Computed values

initially bare Cu(110), after adsorbing 16.7 Br per nm², 0.72 nm² cell | r²SCAN+rVV10 (remark: a rebuilt layer, which a real surface needn't reach; from a provisional projection) | ICOHP(Br-Cu), mean for added Br bonded to 3 Cu -1.23 eV | mean bromine–copper bond order (ICOBI) for added bromine bound to 3 Cu 0.19